Calculated properties

Compound	Symmetry	System	Functional	Remark	Result
Al3AsSb2(10-10)	P6_3mc	t_film = 11.0 Å	HSEsol	doubtful: it includes the strain energy of another functional's geometry	E_surf 0.59 J/m²
La3Se2S	P-3m1	I substituting for S, 1 in 4	vdW-DF3-opt1	-	average DOS within approximately ±0.4 eV of the Fermi level 0.632 states/eV per atom
Ge3Sn2C3	Fmm2	-	r2SCAN	doubtful: the gap is so narrow that the bands may be crossed or inverted	computed VBM–CBM gap 0.07 eV
LiCo2O4	Fd-3m	neutral Co-on-Li antisite defect (Co_Li), calculated in a cell of 28 atoms	vdW-DF-cx	-	average DOS within approximately ±0.4 eV of the Fermi level 0.869 states/eV per atom; spin polarization near the Fermi level -15.08 %; M_tot per cell 4.086 μ_B; largest atomic spin magnetic moment 2.392 μ_B
In2GaAl3As6	P3m1	neutral vacancy on the Al sublattice (V_Al) (site 1 of 3), 36-atom supercell, elemental reference states	r2SCAN	doubtful	E_f 3.50 eV
alpha-MgCl2	R-3m	nanosheet, 4-layer	PBEsol+D3	-	ionization potential 7.99 eV
Ti4SiC2Sb(11-20)	P-6m2	t_film = 7.8 Å	PBEsol	-	E_surf 2.14 J/m²
HfCu4Zn4	I4/mmm	-	PBEsol	-	average DOS within approximately ±0.4 eV of the Fermi level 0.342 states/eV per atom